Calculations on an ordered monolayer of the carboxylic acid C5H10O2 (R-COOH → RCOO* + ½ H2, R = butyl) on clean Au(111) single-crystal surface (grafting density 5.49 molecules/nm², 2 per simulation cell) with optB88-vdW on rev-vdW-DF2 geometries (remark: not checked against measurements; noisy by about 0.05 eV; without the herringbone reconstruction) yield a work function of the uncoated surface of 5.49 eV. With rev-vdW-DF2, we obtain for an ordered monolayer of the phosphonic acid C4H11O3P (R-PO(OH)2 → RPO3* + H2, R = butyl) on clean Cu(111) single-crystal surface (grafting density 5.21 molecules/nm², 2 per simulation cell) (remark: not checked against measurements) a work function of the uncoated surface of 5.07 eV. With optB88-vdW on rev-vdW-DF2 geometries, we obtain for an ordered monolayer of the thiol C11H22S (R-SH → RS* + ½ H2, R = undec-10-enyl) on bare Mo(110) (4.77 molecules per nm², 1 per cell) (remark: not checked against measurements; noisy by about 0.05 eV) a work function of the uncoated surface of 4.85 eV.